Simulation summary

Crystal, Symmetry, Functional, Remark, Energy of formation [eV per atom], experiment
monoclinic ordered Ga0.75Al0.25P0.5As0.5, "Cm, monoclinic", SCAN, doubtful: it includes the strain energy of another functional's geometry, -0.47, -
PrCr9Cd2, R-3m, PBE, -, 0.48, -
orthorhombic ordered In0.5Ga0.5N, "Pmmn, orthorhombic", PBE, doubtful: it includes the strain energy of another functional's geometry, 0.09, -
alpha-gallium(III) phosphate, -, PBEsol, -, -2.21, formation enthalpy -1413 kJ/mol (trigonal)